Computed values

ZrSi3C2Ge2 (space group P3m1) by rev-vdW-DF2 -> density of states within about 0.2 eV of the Fermi level 0.379 states/eV per atom
PtCo3SiS2 (space group R-3m, rhombohedral), under 5 GPa pressure by PBEsol -> density of states within about 0.2 eV of the Fermi level 0.863 states/eV per atom, spin polarisation near the Fermi level 9.20 %, largest spin moment on one atom 0.607 μB
MnCu3 (space group Cmmm), +1.5% uniaxial strain along [010] by LDA (remark: not the ground state) -> density of states within about 0.2 eV of the Fermi level 0.515 states/eV per atom, mean Fermi velocity 3.979 10⁵ m/s, spin polarisation near the Fermi level -26.02 %, largest spin moment on one atom 3.097 μB
Na5PF2 (space group P4/mmm), at 6 GPa by PBE+D4 (remark: doubtful) -> density of states within about 0.2 eV of the Fermi level 0.091 states/eV per atom
NbNBr (space group Pmn2_1, orthorhombic), +1.5% [100] uniaxial strain by rev-vdW-DF2 -> density of states within about 0.2 eV of the Fermi level 0.481 states/eV per atom, energy relative to the unstrained cell 2.111 meV/atom, uniaxial stress, positive in tension 1.990 GPa
CoCu (space group P-6m2, hexagonal), under biaxial strain of -2.4% in the (11-20) plane by PW91 -> density of states within about 0.2 eV of the Fermi level 1.023 states/eV per atom, mean Fermi velocity 3.127 10⁵ m/s, spin polarisation near the Fermi level -66.62 %, largest spin moment on one atom 1.617 μB
HfZr2Ga (space group Fm-3m, cubic) by r2SCAN+rVV10 -> density of states within about 0.2 eV of the Fermi level 1.318 states/eV per atom, mean Fermi velocity 2.544 10⁵ m/s
Heusler MnFe2Al (space group Fm-3m) by PBE (remark: doubtful) -> density of states within about 0.2 eV of the Fermi level 0.406 states/eV per atom, spin polarisation near the Fermi level 82.42 %
Sr2IrO4 (space group I4/mmm) by r²SCAN -> density of states within about 0.2 eV of the Fermi level 0.492 states/eV per atom
Zr3Ag4Ge2 (space group P-62m), -3% biaxial strain in the (0001) plane by PBE -> density of states within about 0.2 eV of the Fermi level 0.388 states/eV per atom, energy relative to the unstrained cell 8.770 meV/atom, mean in-plane stress, positive in tension -3.170 GPa
Mn3Fe3GaSi (space group R3m, rhombohedral), uniaxial [0001] strain of +1.5%, laterally clamped by PBE (remark: doubtful) -> density of states within about 0.2 eV of the Fermi level 0.568 states/eV per atom, spin polarisation near the Fermi level 70.16 %, largest spin moment on one atom 2.508 μB, energy relative to the unstrained cell 2.704 meV/atom, uniaxial stress, positive in tension 5.095 GPa
HfMoS4 (space group P-6m2, hexagonal) by PBE+D3(BJ) (remark: doubtful) -> density of states within about 0.2 eV of the Fermi level 0.141 states/eV per atom